Crystal & Method & Remark & Single-path rate of adatom descent at the step via the hopping mechanism at 25 °C [s⁻¹] & Single-path rate of adatom descent at the step via the hopping mechanism at 100 °C [s⁻¹] & Single-path rate of adatom descent at the step via the hopping mechanism at 250 °C [s⁻¹] & Single-path rate of adatom descent at the step via the hopping mechanism at 400 °C [s⁻¹] \\
\hline
a single Rh adatom at an A step (with a square microfacet), with W in every second site of its edge, of Rh(111) & transition-state theory on RPBE with PBEsol's prefactor & the same calculation in r2SCAN+rVV10 missed its lab check on barriers; the added element's arrangement is assumed & 7.3e+06 & 9.4e+07 & 1.7e+09 & 8.7e+09 \\